## TiN(111), with a full layer of NH in the places of the next N, O atom (bonded to C) of intact adsorbed CO, coverage 1.08 per nm²
r2SCAN+rVV10 results
remark: an idealized termination; a bond of the surface opens
bond length O-C: 1.17 Å
height above the adsorbate-free surface's top heavy atom: 2.5 Å

## clean wurtzite ZnO(10$\bar{1}$0), O atom (in CH3O; bonded to C, and to 2 Zn of the surface) of the adsorbed product of the step MeOH → OMe* + H* (MeOH dissociates at a bond to H), adsorbate coverage of 0.75 per nm²
r2SCAN+rVV10 results
remark: the product may have lower forms
bond length O-C: 1.42 Å
shortest bond length O-Zn (to the surface): 1.95 Å
longest bond length O-Zn (to the surface): 2.04 Å
height above the adsorbate-free surface's top heavy atom: 1.4 Å